HSE06 predicts that the (V_As–Zn_Ga) defect complex in zinc-blende GaAs (charge -1, spin 1/2, about Cs symmetry, nucleus: As with 4 Ga at 2.45 to 2.49 Å, 2.49 Å from the atom with the most spin) (remark: this charge is never the stable one; the isotropic part lacks core polarization; in a test radical the isotropic part was over 25% off the all-electron value) has a ⁷⁵As isotropic hfcc of 123 MHz and an axial component T of the As-75 hyperfine tensor (A∥ = a_iso + 2T) of 15.6 MHz.